{"formula": "TaAs", "sg": "P63/mmc", "case": "(10-10) surface, 14.4 Å film", "xc": "PET-OMat-S (machine-learned potential)", "surface energy [J m⁻²]": 1.29}
{"formula": "KNO2", "sg": "P21/c", "case": "(001) surface, 16.8 Å film", "xc": "MACE-MPA-0 (machine-learned potential)", "surface energy [J m⁻²]": 0.14}
{"formula": "ScAuIn", "sg": "P-6m2", "case": "(11-20) surface, 11.6 Å film", "xc": "HSE06", "remark": "doubtful: it includes the strain energy of another functional's geometry", "surface energy [J m⁻²]": 1.23}
{"formula": "Li1 Na1 Te2 Zn1", "sg": "P3m1, No. 156", "case": "(11-20) facet, 6.6 Å thick film", "xc": "r2SCAN+SOC", "remark": "doubtful: it includes the strain energy of another functional's geometry", "surface energy [J m⁻²]": 0.32}
{"formula": "TaMo3C2N2", "sg": "P-6m2", "case": "(11-20) surface, 5.8 Å film", "xc": "PET-OMAD-S (machine-learned potential)", "surface energy [J m⁻²]": 2.78}
{"formula": "CdTe", "sg": "Pmmn", "case": "(100) surface, 11.5 Å film", "xc": "N12", "remark": "doubtful: it includes the strain energy of another functional's geometry", "surface energy [J m⁻²]": 0.15}
{"formula": "C1 Ge1 Si1 Sn1", "sg": "Pmm2, No. 25", "case": "(010) facet, 9.4 Å thick film", "xc": "r2SCAN", "surface energy [J m⁻²]": 1.23}
{"formula": "Ag1 Cu1 Sc1 Y1", "sg": "P4mm, No. 99", "case": "(110) facet, 7.2 Å thick film", "xc": "r2SCAN", "surface energy [J m⁻²]": 1.19}
{"formula": "Mo1 Ta1", "sg": "C2/m, No. 12", "case": "(100) facet, 15.9 Å thick film", "xc": "LDA", "remark": "doubtful: it includes the strain energy of another functional's geometry", "surface energy [J m⁻²]": 3.26}
{"formula": "Al2 Ir1 La1", "sg": "R3m, No. 160", "case": "(11-20) facet, 8.7 Å thick film", "xc": "r2SCAN", "surface energy [J m⁻²]": 1.29}
{"formula": "Ca1 Sn2 Te3", "sg": "P-3m1, No. 164", "case": "(11-20) facet, 11.1 Å thick film", "xc": "PBEsol", "surface energy [J m⁻²]": 0.49}
{"formula": "Al1 Ge1 Ni1", "sg": "F-43m, No. 216", "case": "(110) facet, 9.9 Å thick film", "xc": "HSEsol", "remark": "doubtful: it includes the strain energy of another functional's geometry", "surface energy [J m⁻²]": 1.65}
{"formula": "Rh1 V1", "sg": "P4/mmm, No. 123", "case": "(101) facet, 4.3 Å thick film", "xc": "r2SCAN", "remark": "doubtful: the cells may differ in a second way, such as a distortion that only some of them made, so their differences needn't come from the stated change", "surface energy [J m⁻²]": 2.35}
{"formula": "Co3 Mo1", "sg": "Pmmn, No. 59", "case": "(100) facet, 4.0 Å thick film", "xc": "PET-OMat-S (machine-learned potential)", "surface energy [J m⁻²]": 2.44}
{"formula": "fluorite-type PtSn2", "case": "(311) facet, 5.8 Å thick film", "xc": "LDA", "remark": "doubtful: it includes the strain energy of another functional's geometry", "surface energy [J m⁻²]": 1.09}
{"formula": "Ba4PoI4", "sg": "C2/m", "case": "(110) surface, 9.2 Å film", "xc": "rev-vdW-DF2", "remark": "doubtful: it includes the strain energy of another functional's geometry", "surface energy [J m⁻²]": 0.46}
{"formula": "TaWN", "sg": "P3m1", "case": "(11-20) surface, 4.6 Å film", "xc": "PET-OMAD-S (machine-learned potential)", "surface energy [J m⁻²]": 2.72}
{"formula": "F2 O4 Pb2 S1", "sg": "C2/c, No. 15", "case": "(001) facet, 4.1 Å thick film", "xc": "HSE06", "surface energy [J m⁻²]": 0.20}
{"formula": "As2 Ca1 Hg1 Sr1", "sg": "Cmc2_1, No. 36", "case": "(100) facet, 8.7 Å thick film", "xc": "HSE06", "surface energy [J m⁻²]": 0.85}
{"formula": "Ca1 Ru1 Sn1", "sg": "P4/nmm, No. 129", "case": "(100) facet, 11.3 Å thick film", "xc": "BLYP", "remark": "doubtful: it includes the strain energy of another functional's geometry", "surface energy [J m⁻²]": 0.79}
{"formula": "Fe2 Mn1 Ni1", "sg": "I4/mmm, No. 139", "case": "(100) facet, 6.9 Å thick film", "xc": "PET-OMat-S (machine-learned potential)", "surface energy [J m⁻²]": 2.57}
{"formula": "Cu1 Sr2", "sg": "I4/mcm, No. 140", "case": "(101) facet, 10.3 Å thick film", "xc": "PBEsol", "remark": "doubtful: the cells may differ in a second way, such as a distortion that only some of them made, so their differences needn't come from the stated change", "surface energy [J m⁻²]": 0.40}
{"formula": "Bi1 F2 Sr2", "sg": "I4/mmm, No. 139", "case": "(101) facet, 15.5 Å thick film", "xc": "HSEsol", "remark": "doubtful: it includes the strain energy of another functional's geometry", "surface energy [J m⁻²]": 0.60}
{"formula": "Co3 Fe1 Ge1", "sg": "Cmcm, No. 63", "case": "(010) facet, 14.1 Å thick film", "xc": "HSE03", "remark": "doubtful: it includes the strain energy of another functional's geometry", "surface energy [J m⁻²]": 2.53}
{"formula": "Bi1 Cs1 Ga1 H1", "sg": "P3m1, No. 156", "case": "(11-20) facet, 11.3 Å thick film", "xc": "r2SCAN", "surface energy [J m⁻²]": 0.31}
{"formula": "Hf2 Mo1 Si2 Ta1", "sg": "Pmn2_1, No. 31", "case": "(100) facet, 3.5 Å thick film", "xc": "r2SCAN+SOC", "remark": "doubtful: it includes the strain energy of another functional's geometry", "surface energy [J m⁻²]": 2.64}
{"formula": "Fe1 O3 Sr2", "sg": "Immm, No. 71", "case": "(010) facet, 7.6 Å thick film", "xc": "r2SCAN+rVV10", "surface energy [J m⁻²]": 1.20}
{"formula": "Be1 Br3 Tl1", "sg": "C2/m, No. 12", "case": "(001) facet, 5.4 Å thick film", "xc": "HISS+SOC", "remark": "doubtful: it includes the strain energy of another functional's geometry", "surface energy [J m⁻²]": 0.02}
{"formula": "C1 Ge3 Si2", "sg": "P3m1, No. 156", "case": "(11-20) facet, 9.3 Å thick film", "xc": "r2SCAN", "remark": "doubtful: it includes the strain energy of another functional's geometry", "surface energy [J m⁻²]": 0.98}
{"formula": "Mg2ScPd2", "sg": "P-3m1", "case": "(10-10) surface, 11.7 Å film", "xc": "HISS", "remark": "doubtful: it includes the strain energy of another functional's geometry", "surface energy [J m⁻²]": 1.21}
{"formula": "Pd1 Sc2 Zr1", "sg": "P4/mmm, No. 123", "case": "(110) facet, 11.6 Å thick film", "xc": "r2SCAN+SOC", "surface energy [J m⁻²]": 1.35}
{"formula": "C4 Nb1 Si1 Ta2", "sg": "P3m1, No. 156", "case": "(11-20) facet, 6.6 Å thick film", "xc": "SOGGA", "remark": "doubtful: it includes the strain energy of another functional's geometry", "surface energy [J m⁻²]": 2.17}